SevenNet-l3i5 (machine-learned potential) gives ordered PtGe0.125Si0.875 (No. 6) (remark: without LO-TO splitting) a highest phonon wavenumber at q = 0 (without LO–TO splitting) of 372 cm-1.

PET-OMat-S (machine-learned potential) predicts that CsCdClI2 (Pmmm) (remark: without LO-TO splitting) has a highest phonon wavenumber at q = 0 (without LO–TO splitting) of 197 cm-1.